DFT results

formula  space group  system  method  result
Ba3NbFe2O9  P-3m1  -  WC  electronic density of states near the Fermi level (within about 0.4 eV) 0.232 states/eV per atom; spin polarization ratio near the Fermi energy -35.12 %; highest spin magnetic moment among all atomic sites 3.289 μ_B
Sr2MnBiO6  C2/m, monoclinic  -  GGA-PBEsol  electronic density of states near the Fermi level (within about 0.4 eV) 0.210 states/eV per atom; spin polarization ratio near the Fermi energy 17.39 %; highest spin magnetic moment among all atomic sites 2.753 μ_B
Hf2Ta4NbC7  I4mm  -  LDA  electronic density of states near the Fermi level (within about 0.4 eV) 0.298 states/eV per atom
V7Zn  R-3m, rhombohedral  Al dopant on a Zn site, 1 in 4  HSE06  electronic density of states near the Fermi level (within about 0.4 eV) 0.758 states/eV per atom
V6GeSb  Pm-3  Zn substituting for Ge, 1 in 4  r2SCAN+D3(BJ)+SOC  electronic density of states near the Fermi level (within about 0.4 eV) 1.121 states/eV per atom
Ca8BiSb5  I-4  neutral Bi-on-Ca antisite (site 2 of 2), 28-atom cell  HSEsol  electronic density of states near the Fermi level (within about 0.4 eV) 0.475 states/eV per atom
Co2Si  Pnma  Sn substituting for Co (site 1 of 2), 1 in 16  GGA-PBEsol  electronic density of states near the Fermi level (within about 0.4 eV) 0.865 states/eV per atom; spin polarization ratio near the Fermi energy -5.82 %; net spin magnetisation per cell 2.431 μ_B; highest spin magnetic moment among all atomic sites 0.293 μ_B
Co9PdB4P2  Cmme, orthorhombic  middle pair  GGA-PBEsol  electronic density of states near the Fermi level (within about 0.4 eV) 0.930 states/eV per atom; spin polarization ratio near the Fermi energy -10.44 %; net spin magnetisation per cell 3.471 μ_B; highest spin magnetic moment among all atomic sites 0.455 μ_B; pair interaction energy E_int (negative values indicate attraction) -0.107 eV
SrCaMoAgO6  Cm, monoclinic  -  r²SCAN  electronic density of states near the Fermi level (within about 0.4 eV) 0.227 states/eV per atom
B1 HfC  -  Ga dopant on a Hf site, 1 in 16  LDA  electronic density of states near the Fermi level (within about 0.4 eV) 0.216 states/eV per atom
Ba2NiGe  R3m, rhombohedral  -  HSE06  electronic density of states near the Fermi level (within about 0.4 eV) 0.564 states/eV per atom
MnCr2GeSe6  R3, rhombohedral  neutral Cr vacancy (site 2 of 2), 30-atom cell  LDA  electronic density of states near the Fermi level (within about 0.4 eV) 0.429 states/eV per atom; spin polarization ratio near the Fermi energy 41.93 %; net spin magnetisation per cell 23.43 μ_B; highest spin magnetic moment among all atomic sites 3.885 μ_B